{"formula": "rhombohedral AlGaIn2O6", "sg": "R3", "xc": "DFT (PBE)", "mean atomic volume [Å³ per atom]": 11.1}